Calculated properties

At the r2SCAN level, a neutral vacancy on the As sublattice (next to 6 Hf) in ZrHfSbAs [#164] (32-atom simulation cell, with respect to the elemental phases) shows an E_f of 4.63 eV.
According to PBEsol, SnHgLi₂S₃Te [#8] has a Debye temperature Θ_D from the average sound velocity of 199.8 K.
At the r2SCAN+D3(BJ)-ATM level, SrPO₃F [#14] shows an enthalpy of formation of -3.14 eV per atom.
According to r2SCAN, the (100) face of Au₆RhZr₂ [#12] (12.0 Å thick film) has a density of states N(E) averaged over approximately E_F ± 0.2 eV of 0.616 states/eV per atom.
According to r2SCAN, In substituting for Sr in Cu₂SrO₂ [#141] (site fraction 1/6) has an a-axis lattice constant of 5.519 angstrom, a lattice constant c of 9.647 angstrom, a mean distance between the dopant and its 6 nearest neighbours of 2.826 angstrom and a relative variation of the volume per atom of 0.661 %.
According to r2SCAN, a film with its surfaces parallel to the (001) planes of AgPd₆Fe₂ (ca. 8 Å thick, in the ordered crystal's own setting, outermost Fe sites occupied by Co) has a density of states N(E) averaged over approximately E_F ± 0.2 eV of 0.618 states/eV per atom, an electron spin polarization in an energy window around E_F of -49.98 % and a maximum spin magnetic moment on a single atom of 2.438 μB.
At the TM level, Rb substituting for K in NaKC₂ [#62] (site fraction 1/8) (remark: doubtful: it includes the strain energy of another functional's geometry) shows a substitutional energy of 0.12 eV.
At the HSE06 level, In substituting for Sn in MgMnSn [P4/nmm] (1 in 8) shows a density of states N(E) averaged over approximately E_F ± 0.4 eV of 0.269 states/eV per atom, an electron spin polarization in an energy window around E_F of -10.27 %, a total magnetic moment per cell of 33.48 μB and a maximum spin magnetic moment on a single atom of 4.401 μB.
According to r2SCAN, Np₄AsP₃ [#229] (remark: doubtful: the cell and its end members may not have kept one structure) has a ΔE_mix vs. Pm3̄m NpAs and Pm3̄m NpP of 9.748 meV/atom.
At the HSE06 level, the (112̄0) face of AuLuSi [#187] (4.3 Å thick film) (remark: doubtful) shows a density of states N(E) averaged over approximately E_F ± 0.2 eV of 0.658 states/eV per atom.
At the SevenNet-0 (machine-learned potential) level, a neutral Zn-on-Ti antisite (next to 4 Ti and 12 Zn) in Zn₈Ti₃Hf [#156] (36-atom simulation cell, with respect to the elemental phases) shows an E_f of 0.29 eV.
At the r2SCAN level, P substituting for Te (site 1 of 7) in Cd₈SeTe₇ [#156] (site fraction 1/21) shows a substitutional energy of 1.76 eV.
According to BLYP, Sc6Co3As2P [C2] has a density of states N(E) averaged over approximately E_F ± 0.4 eV of 0.719 states/eV per atom.
According to LDA, a two-dimensional (2D) nanosheet of NbSe₂Cl₂ [#2] (1L) has an electron effective mass of 1.42 m_e.
According to LDA, the (100) face of Pd₂SrSb [#62] (11.6 Å thick film) (remark: doubtful: it includes the strain energy of another functional's geometry) has a specific surface energy of 1.26 J/m2.
According to HSE06, Ga substituting for Sc in AlB2-type ScB₂ (with 25% gallium) has a density of states N(E) averaged over approximately E_F ± 0.4 eV of 0.240 states/eV per atom.
According to PET-OMAD-S (machine-learned potential), Sn substituting for Si in Au₃BaSi [#11] (site fraction 1/6) has a substitutional energy of 0.33 eV.
According to GAM, the (110) face of Al₂CuAg₃ [#99] (4.3 Å thick film) (remark: doubtful: it includes the strain energy of another functional's geometry) has a specific surface energy of 1.16 J/m2.
According to r2SCAN+SOC, the (001) face of GaCuOS [#14] (5.9 Å thick film) has a computed minimum direct band gap of 2.329 eV.
According to PBEsol, a (010) film of Y2Ni2Sn (about 11 Å thick, with Pd for the outermost Ni) has a work function Φ of 3.94 eV.
At the BEEF-vdW level, Co5Cu2 [R-3m] shows a density of states N(E) averaged over approximately E_F ± 0.2 eV of 0.873 states/eV per atom, an electron spin polarization in an energy window around E_F of -65.80 % and a maximum spin magnetic moment on a single atom of 1.650 μB.
According to rev-vdW-DF2, La2Ni2Ga [Cmmm] has a density of states N(E) averaged over approximately E_F ± 0.2 eV of 0.716 states/eV per atom.
At the SCAN level, MgSb₂F₈ [#12] (remark: doubtful) shows an electron effective mass of 1.37 m_e.
At the HSE12 level, the (100) face of Sb₆S₂Te₇ [#12] (8.3 Å thick film) shows an electron affinity (EA) of 3.80 eV.